NaCuAlF6 [C2/c] by r²SCAN+U -> ΔE_hull 17 meV atom⁻¹, calculated density 3.51 g cm⁻³
CaRu3B2 [P6/mmm] by r²SCAN -> average Ca Bader charge 1.33 e, average Ru Bader charge -0.25 e, average B Bader charge -0.29 e
YCoGe3 [#107] by r²SCAN -> imaginary part of the interband dielectric function at 3 eV 17, imaginary part of the interband dielectric function at 5 eV 11
Rb3Sc2PuS6 [#12] by r²SCAN+rVV10 -> rubidium 4p occupation number per atom 6.0, DOS-weighted average of E − E_VBM over occupied Rb 4p states -11.68 eV, scandium 3d occupation number per atom 1.5, plutonium 6d occupation number per atom 2.1, plutonium 5f occupation number per atom 5.3, DOS-weighted average of E − E_VBM over occupied Pu 5f states -0.55 eV
Y2TeS2 [#164] by r²SCAN+rVV10 -> VB1–VB2 splitting 0.26 eV
Rb2CaCl3F [#71] by HSE06 -> computed band gap 6.58 eV
CaY2In [#123] by r²SCAN -> electric field gradient (EFG) V_zz at indium nuclei -2.56 ×10²¹ V/m², In quadrupolar asymmetry parameter η_Q 0.00, abs(C_Q) for In 47.8 MHz, frequency of the uppermost In NQR line 7.97 MHz
YIn2GaS6 [#15] by r²SCAN+rVV10 -> elastic modulus c44 15.9 GPa, elastic modulus c55 22.4 GPa, elastic modulus c66 17.1 GPa, elastic modulus c15 2.4 GPa, elastic modulus c25 3.9 GPa, elastic modulus c35 0.2 GPa
CaMgAg2 [#166] by r²SCAN -> elastic modulus c11 85.9 GPa, elastic modulus c12 40.4 GPa, elastic modulus c13 25.4 GPa, elastic modulus c33 24.0 GPa, elastic modulus c44 21.3 GPa, elastic modulus c14 6.6 GPa
PoS [#1] by HSE06 -> computed minimum direct band gap 1.38 eV, computed E_g (with SOC) 0.63 eV, computed SOC-corrected minimum direct gap 1.00 eV
Sr2AgAu [Amm2] by r²SCAN -> wavelength of the dip in reflectivity 520 nm, reflectance at the dip minimum 47 %
TiMoNi6 [Pmm2] by r²SCAN -> N_3d(E_F) of Ti in states/(eV·Ti atom) 0.52, N_4d(E_F) of Mo in states/(eV·Mo atom) 1.15, N_3d(E_F) of Ni in states/(eV·Ni atom) 0.61
Hf2Pd3Cu [P4mm] by r²SCAN -> G 65.1 GPa, tensile modulus 173 GPa, Poisson ratio (ν) 0.33, calculated density 12.5 g cm⁻³, inverse volume compressibility 168 GPa, universal anisotropy index A^U 0.81
SrCaPCl [#156] by r²SCAN with spin–orbit coupling -> spin splitting ΔE_VB 0.00 meV, conduction-band spin splitting 0.00 meV
CaLa3Ni [#12] by r²SCAN -> ρλ product along the least favorable axis 58.6 ×10⁻¹⁶ Ω m², transport spin polarisation 9 %
Zr2MnZn [P4/mmm] by r²SCAN -> zirconium 4d occupation number per atom 3.3, centroid of the occupied Zr 4d PDOS (E_F = 0) -1.85 eV, manganese 3d occupation number per atom 5.6, centroid of the occupied Mn 3d PDOS (E_F = 0) -2.62 eV, zinc 3d occupation number per atom 9.9, centroid of the occupied Zn 3d PDOS (E_F = 0) -7.30 eV